Calculated properties

formula  space group  functional  result
ordered W0.75Mo0.25Te1.5Se0.5  P-6m2, No. 187  r2SCAN+rVV10  electron mass (in the ab plane) 0.31 m_e
PrCd  Pm-3m  r²SCAN  electrons per atom (filled shells, Pr 5d) 2.6; band centre from the Fermi level (filled shells, Pr 5d) -1.36 eV; electrons per atom (filled shells, Cd 4d) 9.9; band centre from the Fermi level (filled shells, Cd 4d) -8.92 eV
Cl4I2Zn3  P-4m2, No. 115  r2SCAN+rVV10 shifted to the HSE06 gap  onset of direct absorption at 1 per μm 3.79 eV; theoretical onset above band gap 1.01 eV; onset of direct absorption at 10 per μm 5.09 eV; direct absorption at 589 nm 0.00 per μm; efficiency of an ideal solar cell 0.5 μm thick by direct absorption 1.7 %
Ag2Br9CeK3  P-3m1, No. 164  r2SCAN+rVV10  volume 34 Å³ per atom